Calculated properties

Formula; Symmetry; Case; Method; γ_surf [J/m^2]
PtTl; P63/mmc; (20-21) surface plane; r²SCAN; 0.88
W2Al3Ge; P1; (-112) surface plane; r²SCAN; 1.87
Ag2BiO3; Pnn2; (101) surface; r²SCAN+rVV10; 0.78
La3InTe6; Cmc21; (021) surface plane; r²SCAN; 0.38